Formula & System & observed & Theory & Remark & Result \\
\hline
low cristobalite (SiO$_2$) & - & static permittivity 3.81 (cristobalite, ceramic, microwave frequency) & DFT (PBE) & - & static dielectric constant 4.0 \\
BiSb$_3$S$_6$ & 2D slab, +0.5% in-plane uniaxial strain perpendicular to the shortest lattice vector & - & PBE0@PBE & doubtful & ionization energy 6.26 eV \\